Formula  Symmetry  System  Theory  Remark  Result
rutile GeO2  P42/mnm  Cu migration by the interstitial mechanism, path: the lowest for long-range travel along one line, charge +1  DFT-HSE06  not checked against measurements  migration barrier 0.10 eV
amorphous In-Zn mixed oxide with a molar In-to-Zn ratio of 5:1  -  12 O atoms (those within 4 Å of the defect) at an O vacancy holding one H (charge -1; as H on metal; the missing O was bonded to 3 In; nearest metals In at 1.9 Å, In at 2.0 Å, In at 3.4 Å, In at 3.5 Å and Zn at 3.5 Å)  DFT-r2SCAN  not checked against measurements; a learned potential made the glass; it may ionize in a larger cell; metals trap two of the electrons, and in HSE06 such forms are almost never as stable as charge +1; without the cell's charged background, about 0.2 eV higher per unit of positive charge  mean initial-state O 1s binding-energy shift (relative to the same atoms without the defect) -0.14 eV
Zr(N(CH3)2)3 adsorbed on Al-terminated D023-ZrAl3(110)  -  -  rev-vdW-DF2  this method missed its lab check  formation energy (against Zr(s), CH4(g), NH3(g) and H2(g)) 1.91 eV
non-crystalline HfAl2O5  -  one N2 molecule, at one cell's bottleneck, in a ring of 3 Al, 2 Hf and 5 O atoms, centred 1.62 Å from the nearest atom of the undisturbed glass, closest contact N to O 2.20 Å  transition-state theory on r²SCAN+rVV10  not checked against measurements; a learned potential made the glass; bonds of the glass change; for the intact gas, which may also react with the glass; uncertain by an order of magnitude or more; a real film may be far more permeable  log10 of the permeability in mol/(m s Pa) (that cell's, dilute gas, 25 °C) -91.6; log10 of the permeability in mol/(m s Pa) (that cell's, dilute gas, 200 °C) -63.5; log10 of the permeability in mol/(m s Pa) (that cell's, dilute gas, 400 °C) -49.3